Computed values

Within r2SCAN, Th(TeO3)2 (space group P21/c) is found to have an e⁻ polaron eff. mass of 5.4 m0.
Fe2KI8 (space group C2/m, no. 12) was studied in r2SCAN+U+rVV10 shifted to the HSE06 gap, where its direct-transition absorption coefficient α(589 nm) equals 18 per μm.
Within GW (G0W0@r2SCAN), enargite-type Cu3PS4 is found to have a calculated Eg^dir of 2.23 eV, a quasi-particle pole strength at the valence band top of 0.72, a quasiparticle weight at the conduction band minimum of 0.77, a calculated energy gap including spin-orbit interaction of 2.20 eV and a calculated minimum vertical band gap in the presence of SOC of 2.22 eV.
Within r2SCAN + spin-orbit coupling, Ir4Rh3Fe (space group C2/m, no. 12) is found to have a Fe orbital moment for magnetization along [0.06 0 1] of 0.099 μ_B and a Fe orbital moment for magnetization along [1 0 0.15] of 0.067 μ_B.
Within r2SCAN with HSE06 band edges, a F self-interstitial (F_i) in HfLi2F6 (space group P-31m, no. 162) is found to have a charge-state transition level (2+/1+) referenced to the VBM of 0.12 eV.
Ag2MnInSe4 (space group I-4) was studied in r2SCAN + spin-orbit coupling, where its manganese orbital moment m_orb for S ∥ c equals 0.017 μ_B, its selenium orbital moment m_orb for S ∥ c equals 0.009 μ_B, its orbital moment per Mn atom (M ∥ a) equals 0.021 μ_B and its orbital moment per Se atom (M ∥ a) equals 0.010 μ_B.
CuSeCl (space group Cmce) was studied in r2SCAN+rVV10 shifted to the HSE06 gap, where its direct-transition absorption coefficient α(589 nm) equals 44 per μm.
Electrons in the conduction band of BiSb3Te6 (space group R-3m, no. 166) was studied in r2SCAN + spin-orbit coupling (remark: The undoped crystal's own electrons and holes change the coefficient by 10 μV/K or more up to 10¹⁸ per cm³ at 300 K, up to 10¹⁹ at 600 K and up to 10²⁰ at 900 K, and the second set's often at heavier doping and lower temperature too. Those values, of which some even have their sign reversed, hang on the gap, and on giving electrons and holes the same relaxation time. r2SCAN usually makes a gap too narrow. HSE06 gives these bands a gap of 0.14 eV), where its (S²σ/τ)_max at T = 900 K equals 34 ×10¹⁰ W/(m K² s).
Within r2SCAN, the 197Au Mössbauer spectrum of YAu4Bi (space group F-43m) is found to have a quadrupolar splitting for Au of -2.42 mm/s, an EFG Vzz (Au) of -22.8 ×10²¹ V/m² and an asymmetry parameter η of the Au EFG tensor of 0.00.
The 193Ir Mössbauer spectrum of SrIrF6 (space group P-1) was studied in r2SCAN, where its quadrupolar splitting for Ir equals -6.34 mm/s, its EFG Vzz (Ir) equals -41.1 ×10²¹ V/m² and its asymmetry parameter η of the Ir EFG tensor equals 0.01.
197Au Mössbauer spectroscopy of AuBiO3 (space group Cmcm, no. 63) was studied in r2SCAN, where its quadrupolar splitting for Au equals -1.45 mm/s, its EFG Vzz (Au) equals -13.6 ×10²¹ V/m² and its asymmetry parameter η of the Au EFG tensor equals 0.11.
Within r2SCAN, TbCr4Al8 (space group I4/mmm) is found to have a Néel temperature TN with the 4f magnetic moments neglected of 1720 K.